First-principles data

InAl4P4As [R3m, No. 160], neutral In on the Al site (site 2 of 4), 40-atom supercell, elemental reference states by DFT-HSE06 (remark: doubtful: it includes the strain energy of another functional's geometry) → formation enthalpy 0.8 eV
intermetallic LaPdAgSn2 [P4/nmm, No. 129], neutral Pd-site vacancy, 30-atom supercell, elemental reference states by PET-OMat-S (machine-learned potential) → formation enthalpy 1.3 eV
BaScCuTe3 (barium scandium copper telluride) [Cmcm, No. 63], neutral interstitial Sc, 36-atom supercell, elemental reference states by DFT-r2SCAN → formation enthalpy 1.7 eV
intermetallic La2Rh3Al [R-3m, No. 166], neutral Rh on the La site, 24-atom supercell, elemental reference states by DFT-HSE06 (remark: doubtful: it includes the strain energy of another functional's geometry) → formation enthalpy 2.0 eV
intermetallic PtCu5 [Cm, No. 8], neutral Cu-site vacancy (site 3 of 5), Cu-rich case, periodic cell with 36 atoms by DFT-HSE06 (remark: doubtful: it includes the strain energy of another functional's geometry) → formation enthalpy 1.0 eV
Hf4VS9Te [P3m1, No. 156], neutral Hf-site vacancy (site 3 of 4), 45-atom supercell, elemental reference states by PET-OMat-S (machine-learned potential) (remark: doubtful: it includes the strain energy of another functional's geometry) → formation enthalpy 6.9 eV
Pt9ZnIn2 [P4/mmm], neutral In-on-Pt antisite (site 3 of 4), 24-atom cell, from the pure elements by r2SCAN+SOC (remark: doubtful: it includes the strain energy of another functional's geometry) → formation enthalpy 0.0 eV
K2NaInAs2 (potassium sodium indium arsenide) [C2/c, No. 15], neutral interstitial Na, 24-atom supercell, elemental reference states by DFT-r2SCAN → formation enthalpy 1.2 eV